## LiMnCrO4 (Imma)
r2SCAN+U results
elastic constant (C44): 92.0 GPa
elastic constant (C55): 98.4 GPa
elastic constant (C66): 59.2 GPa

## KAl(CO3)(OH)2 (Cmcm, #63)
r²SCAN results
elastic constant (C11): 47.2 GPa
elastic constant (C12): 48.1 GPa
elastic constant (C13): 11.9 GPa
elastic constant (C22): 109 GPa
elastic constant (C23): 22.3 GPa
elastic constant (C33): 181 GPa